DFT results

formula & symmetry & theory & B0 [GPa] \\
\hline
hexagonal intermetallic Ta2AuAl3 & P6_3/mmc, no. 194 & r2SCAN meta-GGA & 179 \\
Ruddlesden-Popper Cr2Sr3O7 & - & r²SCAN+U & 149 \\
hexagonal vanadium palladium carbide (V2PdC) & P6_3/mmc, no. 194 & r2SCAN meta-GGA & 223 \\
V2Mn4Al3 & P-3m1 & r2SCAN meta-GGA & 103 \\
Sr4V4O11 & Pm & r²SCAN+U+rVV10 & 148 \\
tetragonal copper zinc telluride (CuZnTe2) & I-42d, no. 122 & r²SCAN+rVV10 & 58 \\
Hg2BeTe3 & Imm2 & r2SCAN meta-GGA & 45 \\
cubic intermetallic YMnNi4 & F-43m, no. 216 & r2SCAN meta-GGA & 147 \\